{"compound": "TlNi18Al6TaO30", "space_group": "R-3", "system": "temperature: 300", "method": "Boltzmann equation in PET-OMat, on a structure that the potential relaxed and DFT didn't", "mean lattice thermal conductivity at 300 K by the Boltzmann equation in a learned potential [W/(m K)]": 1.90, "lattice thermal conductivity in its best direction at 300 K by the Boltzmann equation in a learned potential [W/(m K)]": 2.09, "lattice thermal conductivity in its worst direction at 300 K by the Boltzmann equation in a learned potential [W/(m K)]": 1.81, "ratio of the best direction's lattice thermal conductivity to the worst's at 300 K by the Boltzmann equation in a learned potential": 1.16, "mean lattice thermal conductivity with one isotope of each element at 300 K by the Boltzmann equation in a learned potential [W/(m K)]": 1.91, "mean width of the phonons, as a share of their frequency, at 300 K by the Boltzmann equation in a learned potential [%]": 3.70}
{"compound": "Ti2B2C", "space_group": "R-3m", "method": "GGA-PBEsol", "resistivity at 300 K of a square wire 8 nm wide [μΩ cm]": 37.1}
{"compound": "VOF4", "space_group": "P21/m", "system": "element: O", "method": "the Bethe-Salpeter equation for an X-ray absorption spectrum (on r2SCAN's bands)", "cross-section at the first peak of the O K edge by the Bethe-Salpeter equation [Mb]": 1.99}
{"compound": "Ti3W", "space_group": "P21/m", "method": "r²SCAN", "bulk modulus [GPa]": 137}
{"compound": "Ta4WRu", "space_group": "Cmmm", "method": "r²SCAN", "volume [Å³/atom]": 16.8}
{"compound": "NaHgAsS4", "space_group": "I-4", "method": "r2SCAN+rVV10", "density [g/cm³]": 4.33, "energy above competing phases [meV/atom]": 56, "cohesive energy [eV/atom]": 2.89}
{"compound": "Te3S", "space_group": "P3121", "system": "temperature: 300, carriers: electrons, doping: 19", "method": "AMSET, without screening, in r2SCAN with spin-orbit coupling", "mobility of electrons at 300 K by AMSET [cm²/(V s)]": 79, "Seebeck coefficient with 10¹⁹ electrons per cm³ at 300 K by AMSET [μV/K]": -304, "peak power factor with electrons at 300 K by AMSET [μW/(cm K²)]": 16.8}
{"compound": "Li3BeGeP3", "space_group": "Cm", "method": "r²SCAN", "calculated least direct gap [eV]": 0.93}
{"compound": "NaAg3Bi2Ni4V6O24", "space_group": "C2/c", "system": "temperature: 300", "method": "r2SCAN+U", "share of the heat-carrying phonons' scattering that is by four-phonon collisions at 300 K by the Boltzmann equation in r2SCAN+U [%]": 17.9, "free path beyond which half of the heat is carried at 300 K by the Boltzmann equation in r2SCAN+U [nm]": 3.0}
{"compound": "ordered Ta0.5Nb0.5C", "space_group": "R-3m", "method": "r2SCAN, from the Fermi surface", "mean plasma frequency [eV]": 7.11}
{"compound": "Ag3InO6", "space_group": "C2/m", "method": "r²SCAN", "magnetic moment [μB/atom]": 0.00}
{"compound": "(010) HfNb2O7 surface", "space_group": "C2/c", "method": "r²SCAN", "surface energy [J/m2]": 1.08}
{"compound": "SrS2O6", "space_group": "R-3m", "method": "r²SCAN", "magnetic moment [μB/atom]": 0.00}
{"compound": "SnBi2Sb2", "space_group": "P-3m1", "method": "r²SCAN", "shear modulus [GPa]": 14, "Young's modulus [GPa]": 36}
{"compound": "Be3SiP2Se2", "space_group": "P-4m2", "method": "r²SCAN", "shear modulus [GPa]": 66, "Young's modulus [GPa]": 159}
{"compound": "Y3Cu2Al7", "space_group": "R-3m", "method": "r²SCAN", "phonon-limited resistivity at 300 K along the best direction in r2SCAN, with any correction for spin-orbit coupling [μΩ cm]": 20.32}